crystal, case, functional, remark, result
V_O with added N near the a-SiO2/a-InGaZnO4 interface, "d_int = 1.3 Å (in a-InGaZnO4, from interface #1)", r²SCAN, one site in one model; a lower structure may be missing; includes a wider rearrangement of the stack; not checked against measurements, "energy released on binding a free N atom, with the defect in charge state +2 both before and after 1.60 eV"
an O vacancy with added N near the interface of amorphous Al2O3 on amorphous InGaZnO4, 0.6 Å into the amorphous Al2O3 from interface 1, HISS, one site in one model; a lower structure may be missing; includes a wider rearrangement of the stack; not checked against measurements, "energy released on binding a free N atom, with the defect in charge state +2 both before and after 1.11 eV; E_bind of N (isolated-atom reference, positive = stable against loss of the atom), EF at the amorphous InGaZnO4 VBM 2.94 eV; nitrogen binding energy (positive when bound, relative to the free atom) for a midgap Fermi level in amorphous InGaZnO4 1.17 eV"
V_O with added N near the a-Al2O3/a-In3GaZn2O8 interface, "d_int = 0.4 Å (in a-Al2O3, from interface #2)", HISS, one site in one model; a nearby site is lower; a lower state of another sort isn't counted; includes a wider rearrangement of the stack; a lower structure may be missing; not checked against measurements, "energy released on binding a free N atom, with the defect in charge state +2 both before and after 3.01 eV; E_bind of N (isolated-atom reference, positive = stable against loss of the atom), EF at the amorphous In3GaZn2O8 VBM 6.62 eV; nitrogen binding energy (positive when bound, relative to the free atom) for a midgap Fermi level in amorphous In3GaZn2O8 3.43 eV; binding energy Eb referenced to an isolated N atom, positive for a bound state, for the Fermi level at the conduction band minimum of amorphous In3GaZn2O8 5.34 eV"
an O vacancy with added N near the interface of amorphous Al2O3 on amorphous InGaZn4O7, 1.9 Å into the amorphous Al2O3 from interface 1, HSE06, one site in one model; not checked against measurements, "energy released on binding a free N atom, with the defect in charge state 0 both before and after 5.46 eV"